NaAgGa2S4 (I-4), neutral Ag-on-Ga antisite (site 1 of 2), 32-atom cell / MGGAC / total magnetization of the cell 2 μB / highest spin magnetic moment among all atomic sites 0.298 μB
tetragonal C3 Nb2 Ta1 (P4/nmm), (1 0 0) surface, t_film = 6.3 Å / optB88-vdW / workfunction 4.3 eV
lithium niobate-type magnesium titanate, tungsten-on-titanium substitution (W_Ti), 1 out of 8 / LDA+U / total magnetization of the cell 2 μB / highest spin magnetic moment among all atomic sites 1.053 μB
SrIrNiZn (R3m) / DFT (PBEsol) / elastic-constant Debye temperature T_D 244.4 K
Cu1 Sc1 Y1, (110)-cut slab, thickness: approx. 12 Å, indexing: ordered cell / BLYP / workfunction 2.0 eV
monoclinic Bi2 Cl2 S1 Se1 (Cm) / rev-vdW-DF2 / theoretical band gap 1.3 eV
Sc2ZrPd3 (P4/mmm) / HSE06 hybrid DFT / theoretical band gap 0.0 eV
orthorhombic Al1 B4 Ga1 Ge2 Hf8 (Imm2) / r2SCAN meta-GGA / crystal density 10.24 g cm⁻³ / mean NN distance 2.473 Å / cell length a 3.397 Å / lattice parameter b 27.89 Å / c 5.864 Å
tetragonal Al2 As1 Bi1 (I-42d), neutral arsenic self-interstitial (As_i), relative to the pure elements, supercell of 32 atoms / DFT-LDA (remark: doubtful: it includes the strain energy of another functional's geometry) / formation enthalpy 2.2 eV
tetragonal Mo1 Ni8 (I4/mmm), (1 0 0) surface, t_film = 11.2 Å / HISS (remark: doubtful: the cells may be in different spin or electronic states, so their differences needn't come from the stated change) / electronic density of states near the Fermi level (within about 0.2 eV) 0.492 states/eV per atom
Cu1 Ta1 Zn2, (110)-cut slab, t ≈ 8 Å, outermost Cu atoms replaced with Co / DFT (PBEsol) / workfunction 4.4 eV
tetragonal Sb1 Ti3 (I4/mcm) / r2SCAN meta-GGA / heat of formation -0.4 eV per atom
hexagonal C3 Mo1 Si2 (P63mc), neutral interstitial copper atom (Cu_i), 48 atoms per supercell / r2SCAN meta-GGA / maximum host-atom displacement 0.183 Å
rhombohedral Ag2 Ca1 Li2 P2 (R-3m) / DFT (PBEsol) / average volume per atom 17 Å^3/atom
monoclinic Cd1 Pb4 S1 Te4 (C2/m), neutral lead vacancy (V_Pb) (next to 6 Te), relative to the pure elements, supercell of 30 atoms / r2SCAN meta-GGA / formation enthalpy 2.1 eV
MoRh7 (Fm-3m), neutral Mo-on-Rh antisite (next to 2 Mo and 10 Rh), 32-atom cell / DFT (PBEsol) / electronic density of states near the Fermi level (within about 0.4 eV) 1.068 states/eV per atom
tetragonal Ba1 Bi1 F1 S2 (P4/nmm), (1 0 0) surface, t_film = 10.3 Å / DFT (PBEsol) / electron affinity 4.4 eV
monoclinic C4 Ca2 Fe1 Mn3 (C2) / DFT (PBEsol) / heat of formation -0.2 eV per atom
Sr2AuAg3Al4 (P-4m2), neutral He interstitial, 30-atom cell, from the pure elements / r²SCAN+SOC (remark: doubtful: it includes the strain energy of another functional's geometry) / formation enthalpy 1.4 eV
tetragonal Al2 Co1 Cu1 Ir2 Ti2 (P-4m2), neutral iridium vacancy (V_Ir) (site 2 of 2), relative to the pure elements, supercell of 32 atoms / AM05 (remark: doubtful: it includes the strain energy of another functional's geometry) / formation enthalpy 2.9 eV
monoclinic Al2 Ga3 In1 P6 (C2), neutral phosphorus self-interstitial (P_i), relative to the pure elements, supercell of 36 atoms / DFT (PBEsol) / formation enthalpy 2.9 eV
RhCu (I41/amd), neutral Cu-on-Rh antisite, 32-atom cell, Cu-rich / r2SCAN meta-GGA / formation enthalpy 0.1 eV
tetragonal Ba4 Ca1 F10 (I4/m), (1 0 1) surface, t_film = 10.2 Å / HISS+SOC (remark: doubtful: it includes the strain energy of another functional's geometry) / surface formation energy 0.5 J m-2
monoclinic Ga1 In1 Sb2 (Pm), sulfur-on-antimony substitution (S_Sb) (site 5 of 6), 1 out of 12 / DFT-LDA (remark: doubtful: it includes the strain energy of another functional's geometry) / energy of substitution -0.6 eV
monoclinic Bi2 O2 Se3 Sr2 (C2/m), phosphorus-on-selenium substitution (P_Se) (10-fold site), 1 out of 9 / DFT (PBEsol) / energy of substitution 1.9 eV
cubic Cs2RuCl6 (cesium hexachlororuthenate(IV)) (Fm-3m), (1 1 0) surface, t_film = 7.2 Å / HISS / theoretical band gap 2.8 eV
Rh1 Sb1, (001)-cut slab, t ≈ 10 Å, outermost Sb atoms replaced with Ge / HISS / theoretical band gap 0.0 eV
monoclinic Pt1 S7 Se1 Sn3 (Cm), indium-on-tin substitution (In_Sn) (next to 6 S), 1 out of 6 / DFT-LDA (remark: doubtful) / total magnetization of the cell 0.200 μB / highest spin magnetic moment among all atomic sites 0.045 μB
monoclinic N2 V1 Zr2 (C2/m), (1 1 0) surface, t_film = 16.4 Å / PET-MAD-S 1.6 (machine-learned potential) / surface formation energy 2.6 J m-2
tetragonal Co1 Ga5 Y1 (P4/mmm), iron-on-cobalt substitution (Fe_Co), 1 out of 4 / DFT-LDA (remark: doubtful: it includes the strain energy of another functional's geometry) / energy of substitution 0.4 eV
triclinic Pb7 S4 Se3 (P1) / HSEsol / theoretical largest spacing between adjacent energy levels near the Fermi level 0.600 eV / theoretical gap between the highest occupied and lowest unoccupied levels 0.600 eV
Ti2TaFe (P4/mmm) / DFT (PBEsol) / frequency of the lowest Γ-point optical mode (negative values denote imaginary frequencies) 146.9 cm-1